DFT results

GGA-PBEsol predicts that In5P2As3 in C2 has a formation enthalpy of -0.2 eV atom⁻¹.

MACE-MPA-0 (machine-learned potential) predicts that ScInAl2O6 in R32 (ordered, space group R32, 0% unlike pairs) has a formation enthalpy of -2.8 eV atom⁻¹.

GGA-PBE gives WSiC2 in Cm (remark: doubtful: it includes the strain energy of another functional's geometry) a formation enthalpy of 0.3 eV atom⁻¹.

PBE+D2 gives Li7AgO4 in P-43m a formation enthalpy of -1.7 eV atom⁻¹.